Simulation summary

According to r2SCAN, MgTaN2 (P4/mmm) has a density of states within about 0.2 eV of the Fermi energy of 0.170 states/eV per atom and an average vF of 9.725 10⁵ m/s.

At the WC level, Ru2GaAl(110) (P4/mmm, tetragonal) (8.4 Å film) shows a density of states within about 0.2 eV of the Fermi energy of 0.977 states/eV per atom.

According to PBEsol, Co2NiSi6(100) (I4/mmm, tetragonal) (7.5 Å film) has a density of states within about 0.2 eV of the Fermi energy of 0.524 states/eV per atom.

According to PBEsol, the (001) surface of alpha-Sr2VO4 (I4/mmm) (12.8 Å film) has a density of states within about 0.2 eV of the Fermi energy of 0.373 states/eV per atom, a spin polarisation of the electronic states near the Fermi level of 83.67 % and a maximum local spin moment of 0.695 μB.

At the r2SCAN level, Hf3TiC2N2(110) (P4mm, tetragonal) (9.1 Å film) shows a density of states within about 0.2 eV of the Fermi energy of 0.185 states/eV per atom.

At the PBE level, a (0001) film of FeCo2 (about 12 Å thick ({111} on the underlying cubic axes), with Pd for the outermost Co) shows a density of states within about 0.2 eV of the Fermi energy of 0.849 states/eV per atom, a spin polarisation of the electronic states near the Fermi level of -48.00 % and a maximum local spin moment of 2.649 μB.

At the optB88-vdW level, SnSi2CGe2(100) (Imm2, orthorhombic) (5.4 Å film) shows a density of states within about 0.2 eV of the Fermi energy of 0.312 states/eV per atom.

According to PBE, CoAgAl2 (P4/mmm) has a density of states within about 0.2 eV of the Fermi energy of 0.310 states/eV per atom, a spin polarisation of the electronic states near the Fermi level of 11.99 % and a maximum local spin moment of 0.570 μB.

According to PBE, CoNiSi4(100) (P4/nmm, tetragonal) (7.6 Å film) has a density of states within about 0.2 eV of the Fermi energy of 0.417 states/eV per atom.

At the PBE+D3(BJ) level, a sheet of WVS4 (C2/m, monoclinic) (2 layers) shows a density of states within about 0.2 eV of the Fermi energy of 0.519 states/eV per atom.

At the WC level, the (001) surface of TaB (Cmcm) (9.4 Å film) shows a density of states within about 0.2 eV of the Fermi energy of 0.281 states/eV per atom.

At the PBEsol level, AgCuAl(11-20) (P3m1, trigonal) (5.6 Å film) shows a density of states within about 0.2 eV of the Fermi energy of 0.385 states/eV per atom.

According to LDA, NbSe2 (P63/mmc, hexagonal) has a density of states within about 0.2 eV of the Fermi energy of 0.923 states/eV per atom.

At the PBE level, SrAg2Hg(001) (Cmcm, orthorhombic) (15.1 Å film) shows a density of states within about 0.2 eV of the Fermi energy of 0.434 states/eV per atom.

At the PBEsol level, Ru2NiCu(11-20) (R-3m, rhombohedral) (6.5 Å film) shows a density of states within about 0.2 eV of the Fermi energy of 1.299 states/eV per atom.

At the PBE level, VWSi4(110) (C2/m, monoclinic) (11.9 Å film) shows a density of states within about 0.2 eV of the Fermi energy of 0.520 states/eV per atom.